DFT results

FeAl3Si2 [Pbcn] | r2SCAN | heat of formation: -0.2 eV/atom
corundum-type In2O3 [R-3c], Sc substituting for In, 1 in 16 | HISS | computed max. energy gap near E_F: 3.968 eV | computed energy gap between occupied and unoccupied states: 3.968 eV; vs experiment: undoped In2O3 (corundum type, R-3c): band gap = 3.0 eV (approximate)
Ta₄WRu, film, in (110) orientation,, roughly 9 Å in thickness, outermost Ru sites occupied by Os | PBEsol | average DOS within approximately ±0.2 eV of the Fermi level: 0.761 states/eV per atom
Ni₂CuAl₄ [R-3m, rhombohedral] | HISS | computed energy gap: 0.0 eV